[MACE-MPA-0 (machine-learned potential)] tetragonal HfTi3CN3 (space group I4mm) (remark: without LO-TO splitting): maximum zone-center phonon frequency (no LO-TO splitting) = 619 1/cm
[PET-OMat-S (machine-learned potential)] tetragonal Al2CS (space group P-4m2), at 1.5 GPa: cell volume per atom = 15.3 Å³ per atom